Simulation summary

Cu2 Na1 Te2 Tl1 (P-3m1)
functional: r²SCAN
volume: 26 Å³ per atom

Fr2 Rb6 Se1 Te3 (Fmm2)
functional: HSE
calculated minimum direct band gap: 2.443 eV